Simulation summary

r²SCAN+U+rVV10 predicts that tetragonal CsCrBrCl₂ (I4/mcm, #140) has a formation enthalpy of -1.67 eV per atom.

r²SCAN+rVV10 gives orthorhombic CsInBr₂ (Pmm2, #25) a calculated minimum vertical gap between the valence and conduction bands of 3.17 eV.

r2SCAN meta-GGA predicts that Ca3CoNi8 (R-3m) has a total magnetic moment per atom of 0.37 Bohr magnetons per atom.

r²SCAN+U gives Na3Mn2OsO6 (C2/m) (remark: the magnetic order is undecided) a total magnetic moment per atom of 0.00 Bohr magnetons per atom.

DFT (PBEsol) predicts that TlAlF4 (C2/c) has a formation enthalpy of -2.97 eV per atom.

r2SCAN meta-GGA gives alpha-NaFeO2-type SrHfN₂ a total magnetic moment per atom of 0.00 Bohr magnetons per atom.

r2SCAN meta-GGA predicts that orthorhombic LaY₂O₃Br₃ (Pmmn, #59) has a V/N of 21.8 Å³ per atom.

r²SCAN+rVV10 gives tetragonal Sr₂Cu₂PdO₄Cl₂ (I4/mmm, #139) a modulus of rigidity (G) of 33 GPa and a Young's modulus of 85 GPa.

HSEsol gives tetragonal CuAlSnSe₄ (I4̄, #82) a calculated minimum vertical gap between the valence and conduction bands of 1.75 eV, a crystal density of 5.10 g/cm³ and a decomposition energy (negative if stable) of 11 meV per atom.

HSE06 hybrid DFT gives orthorhombic Si₇B₆O₂₃ (Ima2, #46) a formation enthalpy of -2.72 eV per atom.

r2SCAN meta-GGA gives Sr4Ni2Ti2O11 (I4/mmm) a formation enthalpy of -2.74 eV per atom.

r²SCAN+rVV10 gives monoclinic CdVAsO₆ (Cm, #8) a modulus of rigidity (G) of 49 GPa and a Young's modulus of 121 GPa.

r2SCAN meta-GGA predicts that monoclinic CmTa₄C₅ (C2/m, #12) has a formation enthalpy of -0.57 eV per atom.

Measurements on CaTe (Fm-3m) find a density of 4.33 g/cm³ (B1) and a cohesive energy of 662 kJ/mol (heats of formation). r2SCAN meta-GGA predicts that rock-salt CaTe (Fm-3m) has a crystal density of 4.29 g/cm³, a decomposition energy (negative if stable) of -1006 meV per atom and a cohesive energy of the solid of 4.10 eV per atom.

r²SCAN+rVV10 predicts that orthorhombic CaBiS₂Cl (Pnma, #62) has a V/N of 25.6 Å³ per atom.

r²SCAN+U fit to orders, Monte Carlo gives orthorhombic MnFe₂O₃(OH)₃ (Pmn2₁, #31) (transition: Néel) a Néel point from a spin-model fit to magnetic orders of 331 K.

G0W0 with the Bethe-Salpeter equation (from r²SCAN) predicts that monoclinic NaH₂BCO₅ (P2₁, #4) has a G0W0-BSE energy of the first direct exciton of 6.50 eV and a calculated binding energy of the exciton associated with the optical gap of 3.58 eV.

r2SCAN meta-GGA predicts that cubic LuRh₃H (Pm3̄m, #221) has a total magnetic moment per atom of 0.00 Bohr magnetons per atom.

When VI2 (P-3m1) is measured, the formation enthalpy is -262 kJ/mol (298 K). r²SCAN+rVV10 gives monoclinic vanadium(II) iodide (P2/m, #10) a formation enthalpy of -0.81 eV per atom.

r²SCAN+rVV10 predicts that monoclinic CuAuI₄ (C2/c, #15) has a formation enthalpy of -0.10 eV per atom.

r2SCAN meta-GGA gives orthorhombic Rb₂PbBi₂ (Ibam, #72) (no spin) a calculated minimum vertical gap between the valence and conduction bands of 0.25 eV.

r2SCAN meta-GGA predicts that trigonal Li₃ScBi₂ (P3̄m1, #164) has a total magnetic moment per atom of 0.00 Bohr magnetons per atom.

DFT (PBE) gives monoclinic BaSb₂ (P2₁/m, #11) a formation enthalpy of -0.74 eV per atom.

HSE06 hybrid DFT predicts that tetragonal Na₄UO₅ (I4/m, #87) has a calculated minimum vertical gap between the valence and conduction bands of 4.15 eV.

DFT (PBE) predicts that cubic Li₃B (Fm3̄m, #225) has a crystal density of 1.17 g/cm³, a decomposition energy (negative if stable) of 446 meV per atom, a cohesive energy of the solid of 2.40 eV per atom and a density of states at the Fermi level of 0.42 per eV per atom.

DFT (PBE) gives trigonal beryllium silicon nitride (P3m1, #156) a calculated electronic band gap of 3.59 eV.

r²SCAN+U gives monoclinic RbMnF₄ (P2₁/c, #14) a spin polarisation of the current along its most favourable direction of 0.0 %, a maximum altermagnetic spin splitting of 0.00 eV, a mean altermagnetic band splitting of 0.000 eV and an energy by which the lowest altermagnetic ordering is favored over its best non-AM competitor of -27.5 meV per magnetic atom.

r2SCAN meta-GGA predicts that tetragonal LaCdAlO₄ (I4mm, #107) has a total magnetic moment per atom of 0.00 Bohr magnetons per atom.

r2SCAN meta-GGA gives ScCo4Pd (P63mc) a crystal density of 8.22 g/cm³, a decomposition energy (negative if stable) of 77 meV per atom, a cohesive energy of the solid of 4.73 eV per atom and a density of states at the Fermi level of 0.65 per eV per atom.

HSE06 hybrid DFT gives tetragonal RbLaTe₄ (P4/nbm, #125) a calculated minimum vertical gap between the valence and conduction bands of 1.85 eV.

r²SCAN+rVV10 gives BaHAt (P4/nmm) a formation enthalpy of -1.33 eV per atom.

r2SCAN meta-GGA gives rhombohedral Nd₂(O₂)₃ (R3̄c, #167) a crystal density of 6.13 g/cm³ and a decomposition energy (negative if stable) of 129 meV per atom.